Simulation summary

compound  space group  case  theory  result  experimental value
AuSc3O6  P-1  -  r²SCAN  density ρ 6.20 g cm⁻³; E_compound − E_competing phases 20 meV per atom; cohesive energy 6.17 eV/atom  -
cubic Ba₂PtTe  Fm3̄m  -  r²SCAN  density ρ 7.45 g cm⁻³; E_compound − E_competing phases 218 meV per atom; cohesive energy 4.30 eV/atom  -
tetragonal NdZnSbO  P4/nmm  -  r²SCAN  density ρ 6.93 g cm⁻³; E_compound − E_competing phases -46 meV per atom  -
hexagonal Zr₅Rh₃  P6₃/mcm  -  r²SCAN  density ρ 8.26 g cm⁻³; E_compound − E_competing phases 19 meV per atom; cohesive energy 6.24 eV/atom; N(E_F) 0.84 per eV per atom  -
rhombohedral Cu₂MgSn₃S₈  R3̄m  no spin  r²SCAN  density ρ 4.47 g cm⁻³; cohesive energy 3.70 eV/atom  Cu2MgSn3S8 (cubic, Fd-3m): density = 4.49 g/cm³ (powder, calculated from X-ray cell)
cubic Mo₂₆Ga  Im3̄m  no spin  r²SCAN  density ρ 10.12 g cm⁻³; cohesive energy 5.54 eV/atom; N(E_F) 0.496 per eV per atom  -
orthorhombic Ba₂InSbTe₅  Pnma  -  r²SCAN  density ρ 5.71 g cm⁻³; E_compound − E_competing phases -5 meV per atom; cohesive energy 3.39 eV/atom  Ba2InSbTe5 (orthorhombic): density = 6 g/cm³ (153 K, calculated from X-ray cell)
monoclinic Sc₅Te₄Se  C2/m  -  r²SCAN  density ρ 5.52 g cm⁻³; E_compound − E_competing phases 64 meV per atom; cohesive energy 4.56 eV/atom; N(E_F) 0.51 per eV per atom  -